* GeSi2N4 [No. 11], ε_[010] = -0.8%, uniaxial: PBEsol E(ε) − E(0) 1.011 meV/atom, uniaxial tensile stress (negative in compression) -3.701 GPa
* SrCaTiSnO6 [No. 82]: rigid-ion Morse (force field) volume 12.3 Å³ per atom
* VNbO4 [No. 65]: PBEsol+U D(E) averaged from about 0.2 eV below to about 0.2 eV above EF 0.131 states/eV per atom, spin polarisation near the Fermi level 66.32 %, highest spin magnetic moment among all atomic sites 1.820 Bohr magnetons
* NaLiTa2O6 [No. 65]: PBE unit cell dimension a 7.737 angstrom, lattice parameter b 7.776 angstrom, unit-cell edge length c 3.970 angstrom, density 6.782 g/cm3, mean distance to the closest neighbouring atom 2.086 angstrom